compound; system; method; remark; result
reaction Mo(CH2CHCH2)Cp(CO)2* → MoCp(CO)2* + CH2CHCH2* on Mo(111); -; optB88-vdW//rev-vdW-DF2; this method puts whole depositions too far uphill; energy change of the surface reaction, each species adsorbed on its own -1.54 eV
the reaction O2* → 2 O* on Ru(0001) precovered with 2.0 tmm per nm²; 1.02 nm² cell, tmm: trimethylenemethane; rev-vdW-DF2; "not checked against measurements; an adsorbed state may be short-lived; it may split as it lands"; energy change of the surface reaction, each species adsorbed on its own -3.54 eV
amorphous SiO2 with 4.1 OH per nm²; "reaction Ru(PhEt)(Et-chd) → Ru(PhEt)* + Et-chd (with further changes of bonds; Ru(PhEt)(Et-chd) = (1-ethyl-1,4-cyclohexadiene)(ethylbenzene)ruthenium), 1.45 nm² cell"; optB88-vdW//r2SCAN+rVV10; "not checked against measurements; one patch of a glass that a learned potential made; other bonds change too; the slab has a lower form"; reaction energy from the separated reactants to the separated products 0.59 eV
step from cyclo[C(O)CCHCH₂CCHCHCH₂]* and O* (initial state) to cyclo[C(O)CCHCHCCHCHCH₂]* and OH* (final state) on the Rh(211) facet; -; r2SCAN+rVV10//rev-vdW-DF2; "not checked against measurements; the slab's lower magnetic state isn't used"; energy change of the surface reaction, each species adsorbed on its own -0.47 eV